First-principles data

Formula  Space group  Functional  Electron effective mass [m0]
triclinic C14H10ClNO6  No. 2  r2SCAN+rVV10  6.20
orthorhombic In2S3  No. 36  r2SCAN+rVV10  0.19